## isolated Cr⁰–Tc⁰ atom pair, lowest state found, E(AB) − E(A) − E(B)
scalar-relativistic CCSD(T) results
remark: not checked against measurements; less sure, as one determinant describes the pair poorly
interaction energy (1.4 Å apart): 7.292 eV
interaction energy (1.5 Å apart): 2.483 eV
interaction energy (1.6 Å apart): 0.280 eV

## isolated Cs⁰–La⁰ atom pair, lowest state found, E(AB) − E(A) − E(B)
scalar-relativistic r2SCAN results
remark: not checked against measurements; r2SCAN's free La atom has a configuration that isn't the lowest in CCSD(T)
interaction energy (2 Å apart): 11.94 eV
interaction energy (2.2 Å apart): 5.732 eV
interaction energy (2.4 Å apart): 2.519 eV
interaction energy (2.6 Å apart): 0.911 eV
interaction energy (2.8 Å apart): 0.115 eV
interaction energy (3 Å apart): -0.259 eV

## isolated Ne⁰–Sb⁰ atom pair, lowest state found, E(AB) − E(A) − E(B)
scalar-relativistic r2SCAN results
remark: not checked against measurements
interaction energy (1.8 Å apart): 3.980 eV
interaction energy (2 Å apart): 2.449 eV
interaction energy (2.2 Å apart): 1.362 eV
interaction energy (2.4 Å apart): 0.745 eV
interaction energy (2.6 Å apart): 0.398 eV
interaction energy (2.8 Å apart): 0.207 eV

## isolated Y⁰–Ru⁰ atom pair, lowest state found, E(AB) − E(A) − E(B)
scalar-relativistic PBE0 results
remark: not checked against measurements
interaction energy (0.7 Å apart): 838.9 eV
interaction energy (0.8 Å apart): 509.2 eV
interaction energy (0.9 Å apart): 304.6 eV
interaction energy (1 Å apart): 181.4 eV
interaction energy (1.1 Å apart): 108.3 eV
interaction energy (1.2 Å apart): 64.09 eV

## isolated He⁰–Cd⁰ atom pair, lowest state found, E(AB) − E(A) − E(B)
scalar-relativistic PBE0 results
remark: not checked against measurements
interaction energy (0.3 Å apart): 847.8 eV
interaction energy (0.35 Å apart): 585.2 eV
interaction energy (0.4 Å apart): 412.3 eV
interaction energy (0.45 Å apart): 297.1 eV
interaction energy (0.5 Å apart): 219.1 eV
interaction energy (0.6 Å apart): 127.0 eV

## isolated Mo⁰–Tl⁰ atom pair, lowest state found, E(AB) − E(A) − E(B)
scalar-relativistic PBE0 results
remark: not checked against measurements; lacks spin-orbit coupling, which matters here
interaction energy (1.1 Å apart): 182.8 eV
interaction energy (1.2 Å apart): 121.0 eV
interaction energy (1.3 Å apart): 81.68 eV
interaction energy (1.4 Å apart): 55.68 eV
interaction energy (1.5 Å apart): 37.70 eV
interaction energy (1.6 Å apart): 25.27 eV

## isolated Cr⁰–Lu⁰ atom pair, lowest state found, E(AB) − E(A) − E(B)
scalar-relativistic PBE0 results
remark: not checked against measurements
interaction energy (0.7 Å apart): 629.9 eV
interaction energy (0.8 Å apart): 355.4 eV
interaction energy (0.9 Å apart): 204.7 eV
interaction energy (1 Å apart): 121.6 eV
interaction energy (1.1 Å apart): 74.18 eV
interaction energy (1.2 Å apart): 45.84 eV

## isolated F⁰–Zr⁰ atom pair, lowest state found, E(AB) − E(A) − E(B)
scalar-relativistic Hartree-Fock results
remark: not checked against measurements
interaction energy (0.15 Å apart): 11796.2 eV
interaction energy (0.2 Å apart): 6937.9 eV
interaction energy (0.25 Å apart): 4367.0 eV
interaction energy (0.3 Å apart): 2858.8 eV
interaction energy (0.35 Å apart): 1944.3 eV
interaction energy (0.4 Å apart): 1372.4 eV

## isolated B⁰–P⁰ atom pair, lowest state found, E(AB) − E(A) − E(B)
scalar-relativistic MP2 results
remark: not checked against measurements
interaction energy (0.8 Å apart): 53.54 eV
interaction energy (0.9 Å apart): 34.76 eV
interaction energy (1 Å apart): 21.37 eV
interaction energy (1.1 Å apart): 11.88 eV
interaction energy (1.2 Å apart): 5.482 eV
interaction energy (1.3 Å apart): 1.416 eV

## an isolated pair of neutral Ti and La atoms, lowest electronic state found, relative to the separate atoms
scalar-relativistic r2SCAN results
remark: not checked against measurements
interaction energy (0.3 Å apart): 7829.8 eV
interaction energy (0.35 Å apart): 5287.5 eV
interaction energy (0.4 Å apart): 3730.2 eV
interaction energy (0.45 Å apart): 2703.5 eV
interaction energy (0.5 Å apart): 1960.2 eV
interaction energy (0.6 Å apart): 1060.4 eV

## an isolated pair of neutral Fe and W atoms, lowest electronic state found, relative to the separate atoms
scalar-relativistic r2SCAN results
remark: not checked against measurements
interaction energy (0.3 Å apart): 10526.5 eV
interaction energy (0.35 Å apart): 6973.7 eV
interaction energy (0.4 Å apart): 4711.0 eV
interaction energy (0.45 Å apart): 3274.1 eV
interaction energy (0.5 Å apart): 2340.2 eV
interaction energy (0.6 Å apart): 1258.2 eV

## isolated Ne⁰–Sr⁰ atom pair, lowest state found, E(AB) − E(A) − E(B)
scalar-relativistic LDA results
remark: not checked against measurements
interaction energy (0.5 Å apart): 796.9 eV
interaction energy (0.6 Å apart): 464.3 eV
interaction energy (0.7 Å apart): 272.0 eV
interaction energy (0.8 Å apart): 163.3 eV
interaction energy (0.9 Å apart): 102.6 eV
interaction energy (1 Å apart): 67.23 eV

## isolated Ga⁰–Cs⁰ atom pair, lowest state found, E(AB) − E(A) − E(B)
scalar-relativistic MP2 results
remark: not checked against measurements
interaction energy (0.45 Å apart): 3358.1 eV
interaction energy (0.5 Å apart): 2422.6 eV
interaction energy (0.6 Å apart): 1362.7 eV
interaction energy (0.7 Å apart): 814.6 eV
interaction energy (0.8 Å apart): 494.4 eV
interaction energy (0.9 Å apart): 303.6 eV

## isolated Sn⁰–Re⁰ atom pair, lowest state found, E(AB) − E(A) − E(B)
scalar-relativistic PBE0 results
remark: not checked against measurements
interaction energy (0.4 Å apart): 8234.1 eV
interaction energy (0.45 Å apart): 5691.5 eV
interaction energy (0.5 Å apart): 4059.4 eV
interaction energy (0.6 Å apart): 2217.3 eV
interaction energy (0.7 Å apart): 1269.5 eV
interaction energy (0.8 Å apart): 745.7 eV

## isolated B⁰–Te⁰ atom pair, lowest state found, E(AB) − E(A) − E(B)
scalar-relativistic PBE0 results
remark: not checked against measurements
interaction energy (0.45 Å apart): 773.0 eV
interaction energy (0.5 Å apart): 582.1 eV
interaction energy (0.6 Å apart): 336.5 eV
interaction energy (0.7 Å apart): 201.4 eV
interaction energy (0.8 Å apart): 125.5 eV
interaction energy (0.9 Å apart): 80.83 eV

## isolated Ag⁰–Ba⁰ atom pair, lowest state found, E(AB) − E(A) − E(B)
scalar-relativistic MP2 results
remark: not checked against measurements; less sure, as one determinant describes the pair poorly
interaction energy (1.6 Å apart): 21.66 eV

## isolated Fe⁰–Bi⁰ atom pair, lowest state found, E(AB) − E(A) − E(B)
scalar-relativistic MP2 results
remark: not checked against measurements
interaction energy (0.8 Å apart): 488.6 eV
interaction energy (0.9 Å apart): 305.9 eV

## an isolated pair of neutral Fe and Br atoms, lowest electronic state found, relative to the separate atoms
scalar-relativistic PBE0 results
remark: not checked against measurements
interaction energy (0.25 Å apart): 9424.9 eV
interaction energy (0.3 Å apart): 6196.0 eV
interaction energy (0.35 Å apart): 4185.1 eV
interaction energy (0.4 Å apart): 2842.0 eV
interaction energy (0.45 Å apart): 2001.5 eV
interaction energy (0.5 Å apart): 1459.4 eV

## isolated Ru⁰–Hg⁰ atom pair, lowest state found, E(AB) − E(A) − E(B)
scalar-relativistic PBE0 results
remark: not checked against measurements
interaction energy (0.4 Å apart): 7942.5 eV
interaction energy (0.45 Å apart): 5528.1 eV
interaction energy (0.5 Å apart): 3952.6 eV
interaction energy (0.6 Å apart): 2173.8 eV
interaction energy (0.7 Å apart): 1258.0 eV
interaction energy (0.8 Å apart): 739.6 eV

## isolated Sr⁰–Hf⁰ atom pair, lowest state found, E(AB) − E(A) − E(B)
scalar-relativistic ωB97M-V results
remark: not checked against measurements
interaction energy (0.35 Å apart): 9277.7 eV
interaction energy (0.4 Å apart): 6350.9 eV
interaction energy (0.45 Å apart): 4480.2 eV
interaction energy (0.5 Å apart): 3202.7 eV
interaction energy (0.6 Å apart): 1673.4 eV
interaction energy (0.7 Å apart): 944.5 eV

## isolated Al⁰–Pd⁰ atom pair, lowest state found, E(AB) − E(A) − E(B)
scalar-relativistic PBE0 results
remark: not checked against measurements
interaction energy (0.2 Å apart): 10779.1 eV
interaction energy (0.25 Å apart): 6609.0 eV
interaction energy (0.3 Å apart): 4343.7 eV
interaction energy (0.35 Å apart): 3024.8 eV
interaction energy (0.4 Å apart): 2159.7 eV
interaction energy (0.45 Å apart): 1549.3 eV

## isolated Al⁰–Sc⁰ atom pair, lowest state found, E(AB) − E(A) − E(B)
scalar-relativistic LDA results
remark: not checked against measurements
interaction energy (1 Å apart): 72.16 eV
interaction energy (1.1 Å apart): 46.83 eV
interaction energy (1.2 Å apart): 29.75 eV
interaction energy (1.3 Å apart): 19.00 eV
interaction energy (1.4 Å apart): 12.22 eV
interaction energy (1.5 Å apart): 7.888 eV

## isolated Sb⁰–Bi⁰ atom pair, lowest state found, E(AB) − E(A) − E(B)
scalar-relativistic LDA results
remark: not checked against measurements
interaction energy (0.9 Å apart): 583.7 eV
interaction energy (1 Å apart): 369.5 eV
interaction energy (1.1 Å apart): 235.5 eV

## isolated Cl⁰–Xe⁰ atom pair, lowest state found, E(AB) − E(A) − E(B)
scalar-relativistic CCSD(T) results
remark: not checked against measurements
interaction energy (2.6 Å apart): 0.314 eV
interaction energy (2.8 Å apart): 0.102 eV